Simulation summary

amorphous-phase Al$_3$O$_3$N, reaction Al-N + H2 → Al-H + H-N of one molecule with one Al-N bond, at one 1.93 Å Al–N bond picked for a low product, with the attacked Al bonded to 2 O and 2 N, and the leaving N to 4 Al at 100°, 107° and 107° to the bond | transition-state theory on r2SCAN+rVV10 (remark: not checked against measurements; a learned potential made the glass; other bonds change too; the search is unsure in glasses with a metal; no tunnelling or back reaction) | log10 of the rate constant in s⁻¹ (once the molecule is beside the bond, 400 °C) 5.2 | log10 of the rate per bond in s⁻¹ (in equilibrium with the gas at 1 bar, 400 °C) -12.2 | log10 of the rate constant in s⁻¹ (once the molecule is beside the bond, 900 °C) 8.6 | log10 of the rate per bond in s⁻¹ (in equilibrium with the gas at 1 bar, 900 °C) -4.2
outward diffusion of F at the Si/Ti-terminated C54-TiSi$_2$(131) surface, axes a < b < c, the most weakly bound atom of an adsorbed layer of 9.5 F atoms/nm² (7 per cell), with the others left on the surface, from its most stable site up to 2.15 Å deep to that on the surface | RPBE + harmonic transition-state theory on rescaled rev-vdW-DF2 geometries and vibrations (remark: not checked against measurements; metastable, as a structure with a displaced host atom lies over 1 eV lower; rough, as the saddle is mainly a motion of other atoms; the saddle leads to a state with another adatom moved) | log10 of the rate constant in s⁻¹ (200 °C) 12.9 | log10 of the rate constant in s⁻¹ (300 °C) 12.9 | log10 of the rate constant in s⁻¹ (400 °C) 12.9
amorphous-phase WO$_3$, reaction W-O + HCl → W-Cl + H-O of one molecule with one W-O bond, one bond chosen as representative, 1.93 Å long, coordination 6 O at the attacked W and 2 W at the leaving O, angle at that O 109° | transition-state theory on r2SCAN+rVV10 (remark: not checked against measurements; a learned potential made the glass; its cells are open ones, with large voids; the search is unsure in glasses with a metal; the attacked bond doesn't fully break; no tunnelling or back reaction) | log10 of the rate constant in s⁻¹ (once the molecule is beside the bond, 400 °C) 4.4 | log10 of the rate per bond in s⁻¹ (in equilibrium with the gas at 1 bar, 400 °C) 1.3 | log10 of the rate constant in s⁻¹ (once the molecule is beside the bond, 900 °C) 7.4 | log10 of the rate per bond in s⁻¹ (in equilibrium with the gas at 1 bar, 900 °C) 3.2
outward migration of fluorine at Rh(110), from the preferred subsurface site in the top 2.15 Å to the preferred adsorption site, at 1.6 F atoms per nm² | BEEF-vdW + harmonic transition-state theory on rescaled rev-vdW-DF2 geometries and vibrations (remark: not checked against measurements; a host atom moved far off its site; the saddle leads to a state with a displaced host atom) | log10 of the rate constant in s⁻¹ (200 °C) 9.6 | log10 of the rate constant in s⁻¹ (300 °C) 10.2 | log10 of the rate constant in s⁻¹ (400 °C) 10.6
outward diffusion of N at the Mo(100) surface, 1.3 N atoms/nm², from its most stable site up to 2.15 Å deep to that on the surface | rev-vdW-DF2 + harmonic transition-state theory (remark: this method missed its lab check; run without spin, though it may be magnetic) | log10 of the rate constant in s⁻¹ (200 °C) -7.7 | log10 of the rate constant in s⁻¹ (300 °C) -4.1 | log10 of the rate constant in s⁻¹ (400 °C) -1.6
amorphous-phase Al$_2$SiO$_5$, reaction Si-O + H2 → Si-H + H-O of one molecule with one Si-O bond, at a 1.62 Å scissile bond chosen as representative, where the attacked silicon has 5 O ligands and the leaving oxygen binds 1 Si and 2 Al at 93° and 132° to the bond | transition-state theory on r2SCAN+rVV10 (remark: not checked against measurements; a learned potential made the glass; other bonds change too; may be several orders of magnitude too high; the search is unsure in glasses with a metal; rough, as the saddle's unstable mode wasn't resolved; the attacked bond doesn't fully break; no tunnelling or back reaction) | log10 of the rate constant in s⁻¹ (once the molecule is beside the bond, 25 °C) -31.2 | log10 of the rate per bond in s⁻¹ (in equilibrium with the gas at 1 bar, 25 °C) -41.6
amorphous-phase Y$_2$Si$_2$O$_7$, reaction Y-O + NH3 → Y-NH2 + H-O of one molecule with one Y-O bond, at a representative 2.3 Å Y–O bond, with the attacked Y coordinated by 7 O, and the leaving O by 1 Si and 3 Y at 98°, 105° and 129° to that bond | transition-state theory on r2SCAN+rVV10 (remark: not checked against measurements; a learned potential made the glass; other bonds change too; may be several orders of magnitude too high; the search is unsure in glasses with a metal; the attacked bond doesn't fully break; no tunnelling or back reaction) | log10 of the rate constant in s⁻¹ (once the molecule is beside the bond, 25 °C) -28.3 | log10 of the rate per bond in s⁻¹ (in equilibrium with the gas at 1 bar, 25 °C) -35.6
amorphous-phase Ga$_2$O$_3$, reaction Ga-O + NH3 → Ga-NH2 + H-O of one molecule with one Ga-O bond, attack at the Ga of one GaO4 unit, 1.88 Å bond taken as typical, leaving O shared by 3 Ga at 123° and 136° to this bond | transition-state theory on r2SCAN+rVV10 (remark: not checked against measurements; a learned potential made the glass; other bonds change too; the search is unsure in glasses with a metal; includes the molecule's move from another atom, where it may react more easily; the attacked bond doesn't fully break; no tunnelling or back reaction) | log10 of the rate constant in s⁻¹ (once the molecule is beside the bond, 400 °C) 3.0 | log10 of the rate constant in s⁻¹ (once the molecule is beside the bond, 900 °C) 7.5
outward diffusion of F at the Si-terminated IrSi(011) surface, axes b < a < c, the most weakly bound atom of an adsorbed layer of 5.1 F atoms/nm² (4 per cell), with the others left on the surface, from its most stable site 2.15 to 4.3 Å deep to that up to 2.15 Å deep | RPBE + harmonic transition-state theory on rescaled rev-vdW-DF2 geometries and vibrations (remark: not checked against measurements; a whole plane shifted sideways, so it may depend on the slab's size) | log10 of the rate constant in s⁻¹ (200 °C) 6.3 | log10 of the rate constant in s⁻¹ (300 °C) 7.5 | log10 of the rate constant in s⁻¹ (400 °C) 8.3
inward diffusion of F at the Ni/Si-terminated NiSi(111) surface, axes b < a < c, the most weakly bound atom of an adsorbed layer of 5.2 F atoms/nm² (4 per cell), with the others left on the surface, from its most stable site on the surface to that up to 2.15 Å deep | rev-vdW-DF2 + harmonic transition-state theory (remark: not checked against measurements; a whole plane shifted sideways, so it may depend on the slab's size; the saddle leads to a state with another adatom moved) | log10 of the rate constant in s⁻¹ (200 °C) -31.7 | log10 of the rate constant in s⁻¹ (300 °C) -24.0 | log10 of the rate constant in s⁻¹ (400 °C) -18.6
near-surface O out-diffusion in tetragonal MoSi$_2$(112) (Si-terminated), oxygen overlayer of 9.7 atoms/nm² (8 per cell), most loosely bound atom migrating from its most stable interstitial site in the top 2.15 Å to its most stable adsorption site, others left adsorbed | rev-vdW-DF2 + harmonic transition-state theory (remark: not checked against measurements; the layer reconstructs the surface, and other reconstructions may be lower; a whole plane shifted sideways, so it may depend on the slab's size; metastable, as a structure with a displaced host atom lies over 1 eV lower) | log10 of the rate constant in s⁻¹ (200 °C) 9.0 | log10 of the rate constant in s⁻¹ (300 °C) 9.7 | log10 of the rate constant in s⁻¹ (400 °C) 10.2
N diffusion toward the bulk at the Cu(110) surface, N coverage 1.8 atoms/nm², from the most stable surface site to the most stable subsurface site up to 2.15 Å deep | RPBE + harmonic transition-state theory on rescaled rev-vdW-DF2 geometries and vibrations (remark: the same calculation in rev-vdW-DF2 missed its lab check) | log10 of the rate constant in s⁻¹ (200 °C) 6.2 | log10 of the rate constant in s⁻¹ (300 °C) 7.4 | log10 of the rate constant in s⁻¹ (400 °C) 8.2
outdiffusion of nitrogen at the Al$_3$Ti(110) surface with Al termination, nitrogen overlayer of 5.7 atoms/nm² (4 per cell), most loosely bound atom migrating from its most stable interstitial site in the top 2.15 Å to its most stable adsorption site, others left adsorbed | rev-vdW-DF2 + harmonic transition-state theory (remark: not checked against measurements) | log10 of the rate constant in s⁻¹ (200 °C) 9.8 | log10 of the rate constant in s⁻¹ (300 °C) 10.4 | log10 of the rate constant in s⁻¹ (400 °C) 10.8
amorphous Na2Si2O5, reaction Na-O + NH3 → Na-NH2 + H-O of one molecule with one Na-O bond, at one 2.24 Å bond picked as typical, with the attacked Na bonded to 5 O, and the leaving O to 1 Si and 3 Na at angles of 86°, 116° and 120° to the bond | transition-state theory on r2SCAN+rVV10 (remark: not checked against measurements; a learned potential made the glass; other bonds change too; may be several orders of magnitude too high; the search is unsure in glasses with a metal; the attacked bond doesn't fully break; a higher saddle may lie on the way; no tunnelling or back reaction) | log10 of the rate constant in s⁻¹ (once the molecule is beside the bond, 25 °C) -12.5
F migration toward the surface in the Ru/Si-terminated CsCl-type RuSi(110) slab, fluorine at 1.4 atoms per nm², moving from its lowest energy minimum at depths of 2.15 to 4.3 Å to its lowest at depths up to 2.15 Å | r2SCAN+rVV10 + harmonic transition-state theory on rescaled rev-vdW-DF2 geometries and vibrations (remark: not checked against measurements; the shallow and deep sites lie at nearly one depth; rough, as the saddle is mainly a motion of other atoms) | log10 of the rate constant in s⁻¹ (200 °C) 11.6 | log10 of the rate constant in s⁻¹ (300 °C) 11.9 | log10 of the rate constant in s⁻¹ (400 °C) 12.0
amorphous-phase Hf$_2$Si$_2$O$_5$N$_2$, reaction Si-O + H2 → Si-H + H-O of one molecule with one Si-O bond, single site chosen for low TS energy: bond length 1.64 Å, attacked Si bound to 3 O and 1 N, leaving O bound to 1 Si and 2 Hf at 90° and 138° to the reacting bond | transition-state theory on r2SCAN+rVV10 (remark: not checked against measurements; a learned potential made the glass; other bonds change too; the search is unsure in glasses with a metal; the attacked bond doesn't fully break; no tunnelling or back reaction) | log10 of the rate constant in s⁻¹ (once the molecule is beside the bond, 400 °C) 0.9 | log10 of the rate per bond in s⁻¹ (in equilibrium with the gas at 1 bar, 400 °C) -4.1 | log10 of the rate constant in s⁻¹ (once the molecule is beside the bond, 900 °C) 5.2 | log10 of the rate per bond in s⁻¹ (in equilibrium with the gas at 1 bar, 900 °C) 0.6
amorphous-phase HfSiO$_4$, reaction Hf-O + CH3OH → Hf-OCH3 + H-O of one molecule with one Hf-O bond, attack at the Hf of one HfO6 unit, 2.02 Å bond taken as typical, leaving O shared by 3 Hf at 113° and 147° to this bond | transition-state theory on r2SCAN+rVV10 (remark: not checked against measurements; a learned potential made the glass; other bonds change too; may be several orders of magnitude too high; the search is unsure in glasses with a metal; includes the molecule's move from another atom, where it may react more easily; the attacked bond doesn't fully break; no tunnelling or back reaction) | log10 of the rate constant in s⁻¹ (once the molecule is beside the bond, 25 °C) 1.1
outward migration of fluorine at Ru(10-10), fluorine at 1.4 atoms per nm², moving from its lowest energy minimum at depths of 2.15 to 4.3 Å to its lowest at depths up to 2.15 Å | BEEF-vdW + harmonic transition-state theory on rescaled rev-vdW-DF2 geometries and vibrations (remark: not checked against measurements) | log10 of the rate constant in s⁻¹ (200 °C) 3.7 | log10 of the rate constant in s⁻¹ (300 °C) 5.3 | log10 of the rate constant in s⁻¹ (400 °C) 6.4
hydrogenated a-Si containing 10 atomic percent hydrogen (represented by H$_{12}$Si$_{108}$), reaction Si-Si + H2S → Si-SH + H-Si of one molecule with one Si-Si bond, at one typical 2.29 Å bond, attacked Si bonded to 1 H and 3 Si, leaving Si bonded to 4 Si at 103°, 113° and 123° to the bond | transition-state theory on r2SCAN+rVV10 (remark: not checked against measurements; a learned potential made the glass; may be several orders of magnitude too high; the attacked bond doesn't fully break; no tunnelling or back reaction) | log10 of the rate constant in s⁻¹ (once the molecule is beside the bond, 25 °C) -9.8
inward S diffusion at the FM Ni(100) surface, θ = 1.8 S atoms nm⁻², penetration from the preferred surface site to the preferred site 2.15–4.3 Å deep | BEEF-vdW + harmonic transition-state theory on rescaled rev-vdW-DF2 geometries and vibrations (remark: not checked against measurements; rough, as the saddle is mainly a motion of other atoms; the saddle leads to a state with a displaced host atom) | log10 of the rate constant in s⁻¹ (200 °C) -29.8 | log10 of the rate constant in s⁻¹ (300 °C) -22.4 | log10 of the rate constant in s⁻¹ (400 °C) -17.2
out-diffusion of fluorine at the stepped (211) surface of iridium, fluorine overlayer of 5.5 atoms/nm² (4 per cell), most loosely bound atom migrating from its most stable interstitial site in the top 2.15 Å to its most stable adsorption site, others left adsorbed | rev-vdW-DF2 + harmonic transition-state theory (remark: not checked against measurements; a host atom moved far off its site; metastable, as a structure with a displaced host atom lies lower; the saddle leads to a state with a displaced host atom) | log10 of the rate constant in s⁻¹ (200 °C) 11.8 | log10 of the rate constant in s⁻¹ (300 °C) 11.9 | log10 of the rate constant in s⁻¹ (400 °C) 12.1
outward diffusion of O at the TiN(100) surface, from the preferred subsurface site in the top 2.15 Å to the preferred adsorption site, at 1.4 O atoms per nm² | RPBE + harmonic transition-state theory on rescaled rev-vdW-DF2 geometries and vibrations (remark: not checked against measurements; a host atom moved far off its site) | log10 of the rate constant in s⁻¹ (200 °C) 13.0 | log10 of the rate constant in s⁻¹ (300 °C) 13.0 | log10 of the rate constant in s⁻¹ (400 °C) 13.0
inward transport of atomic fluorine at the ScSi (010) facet terminated by scandium, axis convention c < a < b, 1.7 atoms/nm² of F, most stable adsorption site to most stable site at depth ≤ 2.15 Å | RPBE + harmonic transition-state theory on rescaled rev-vdW-DF2 geometries and vibrations (remark: not checked against measurements; the saddle leads to a state with a displaced host atom) | log10 of the rate constant in s⁻¹ (200 °C) -27.1 | log10 of the rate constant in s⁻¹ (300 °C) -20.2 | log10 of the rate constant in s⁻¹ (400 °C) -15.4
a-SiOCN (11 at.% H, Si$_{40}$O$_{40}$N$_{18}$C$_{10}$H$_{14}$ supercell), reaction Si-C + CH3OH → Si-OCH3 + H-C of one molecule with one Si-C bond, one typical bond, r = 1.84 Å, θ(Si–C–X) = 105°/109°/114°, nearest neighbors of attacked Si: 1 O and 3 C, of leaving C: 2 H and 2 Si | transition-state theory on r2SCAN+rVV10 (remark: not checked against measurements; the glass is a bond-switching model; may be several orders of magnitude too high; no tunnelling or back reaction) | log10 of the rate constant in s⁻¹ (once the molecule is beside the bond, 25 °C) -45.9 | log10 of the rate per bond in s⁻¹ (in equilibrium with the gas at 1 bar, 25 °C) -45.9
inward S diffusion at the FM Co(0001) surface, θ = 2.1 S atoms nm⁻², penetration from the preferred surface site to the preferred site 2.15–4.3 Å deep | RPBE + harmonic transition-state theory on rescaled rev-vdW-DF2 geometries and vibrations (remark: not checked against measurements; the saddle leads to a state with a displaced host atom) | log10 of the rate constant in s⁻¹ (200 °C) -34.5 | log10 of the rate constant in s⁻¹ (300 °C) -26.2 | log10 of the rate constant in s⁻¹ (400 °C) -20.5
H out-diffusion at the Co/Si-terminated CoSi$_2$(110) surface, the least strongly bound of 9.9 H/nm² adsorbed atoms (8 per cell), the others staying on the surface, from its preferred site 2.15 to 4.3 Å below the surface up to its preferred site in the top 2.15 Å, without quantum tunnelling | rev-vdW-DF2 + harmonic transition-state theory (remark: not checked against measurements) | log10 of the rate constant in s⁻¹ (200 °C) 10.9 | log10 of the rate constant in s⁻¹ (300 °C) 11.3 | log10 of the rate constant in s⁻¹ (400 °C) 11.6
out-diffusion of hydrogen at the Al-terminated (001) surface of θ-CuAl$_2$, θ_H = 1.4 nm⁻², IS: lowest subsurface minimum at depth ≤ 2.15 Å, FS: lowest on-surface minimum, tunneling factor omitted | BEEF-vdW + harmonic transition-state theory on rescaled rev-vdW-DF2 geometries and vibrations (remark: not checked against measurements) | log10 of the rate constant in s⁻¹ (200 °C) 9.6 | log10 of the rate constant in s⁻¹ (300 °C) 10.3 | log10 of the rate constant in s⁻¹ (400 °C) 10.7
amorphous SiBCN with 8% H (modelled as Si28B24N54C8H10), reaction Si-N + CH3OH → Si-OCH3 + H-N of one molecule with one Si-N bond, at one 1.77 Å bond picked for a low transition state, with the attacked Si bonded to 3 N and 1 C, and the leaving N to 1 H, 1 B and 1 Si at angles of 108° and 146° to the bond | transition-state theory on r2SCAN+rVV10 (remark: not checked against measurements; the glass is a bond-switching model; other bonds change too; this glass's gap and easiest reactions may be those of defects; no tunnelling or back reaction) | log10 of the rate constant in s⁻¹ (once the molecule is beside the bond, 400 °C) 12.0 | log10 of the rate per bond in s⁻¹ (in equilibrium with the gas at 1 bar, 400 °C) 4.6 | log10 of the rate constant in s⁻¹ (once the molecule is beside the bond, 900 °C) 12.5 | log10 of the rate per bond in s⁻¹ (in equilibrium with the gas at 1 bar, 900 °C) 4.5
near-surface F diffusion into the Si-terminated (112) slab of tetragonal WSi$_2$, most weakly bound F adatom at a coverage of 4.8 atoms/nm² (4 per cell), the rest remaining adsorbed, from its most stable surface site to its most stable subsurface site within 2.15 Å of the surface | BEEF-vdW + harmonic transition-state theory on rescaled rev-vdW-DF2 geometries and vibrations (remark: not checked against measurements; the saddle leads to a state with another adatom moved) | log10 of the rate constant in s⁻¹ (200 °C) -42.6 | log10 of the rate constant in s⁻¹ (300 °C) -33.1 | log10 of the rate constant in s⁻¹ (400 °C) -26.4
H diffusion toward the bulk at the Pd(111) surface, H coverage 15.1 nm⁻² (9 atoms/cell), the most weakly held adatom going from its lowest-energy surface site to its lowest-energy site at depth ≤2.15 Å, the rest remaining adsorbed, no tunneling | r2SCAN+rVV10 + harmonic transition-state theory on rescaled rev-vdW-DF2 geometries and vibrations (remark: not checked against measurements) | log10 of the rate constant in s⁻¹ (200 °C) 7.5 | log10 of the rate constant in s⁻¹ (300 °C) 8.5 | log10 of the rate constant in s⁻¹ (400 °C) 9.2
amorphous GeSe2, reaction Ge-Se + NH3 → Ge-NH2 + H-Se of one molecule with one Ge-Se bond, at one 2.4 Å bond picked as typical, with the attacked Ge bonded to 4 Se, and the leaving Se to 2 Ge at an angle of 101° to the bond | transition-state theory on r2SCAN+rVV10 (remark: not checked against measurements; a learned potential made the glass; may be several orders of magnitude too high; the highest of 2 saddles; a higher saddle may lie on the way; no tunnelling or back reaction) | log10 of the rate constant in s⁻¹ (once the molecule is beside the bond, 25 °C) -3.1 | log10 of the rate per bond in s⁻¹ (in equilibrium with the gas at 1 bar, 25 °C) -18.4
inward transport of atomic fluorine at the NiSi$_2$ (111) facet terminated by silicon, most weakly bound F adatom at a coverage of 5.9 atoms/nm² (3 per cell), the rest remaining adsorbed, from its most stable surface site to its most stable subsurface site within 2.58 Å of the surface | rev-vdW-DF2 + harmonic transition-state theory (remark: not checked against measurements; a whole plane shifted sideways, so it may depend on the slab's size; the saddle leads to a state with another adatom moved) | log10 of the rate constant in s⁻¹ (200 °C) -29.3 | log10 of the rate constant in s⁻¹ (300 °C) -22.2 | log10 of the rate constant in s⁻¹ (400 °C) -17.1